First-principles data

| Compound | Symmetry | Functional | Result |
|---|---|---|---|
| CsEu(SeO4)2 | R-3 | DFT-r2SCAN | electron occupation of the 5p subshell per cesium atom 6.0; occupied Cs 5p band center relative to the valence band maximum -5.37 eV; electron occupation of the 5d subshell per europium atom 1.1; occupied Eu 5d band center relative to the valence band maximum -3.21 eV; electron occupation of the 4f subshell per europium atom 6.2; occupied Eu 4f band center relative to the valence band maximum -0.74 eV |
| CaCu2ZnAl | Imm2 | DFT-r2SCAN | bulk resistivity times mean free path along the axis where the product is largest 12.0 ×10⁻¹⁶ Ω m² |
| NaTcCl4 | P-1 | r2SCAN+rVV10 | electric field gradient (EFG) V_zz at sodium nuclei -0.22 ×10²¹ V/m²; Na quadrupolar asymmetry parameter η_Q 0.97; magnitude of the Na quadrupole coupling constant 0.545 MHz; highest Na NQR frequency 0.313 MHz; electric field gradient (EFG) V_zz at technetium nuclei 22.9 ×10²¹ V/m²; Tc quadrupolar asymmetry parameter η_Q 0.03 |
| Sr6AuN | C2/m | r2SCAN+rVV10 | bulk resistivity times mean free path along the axis where the product is largest 48.4 ×10⁻¹⁶ Ω m²; current spin polarization 2 % |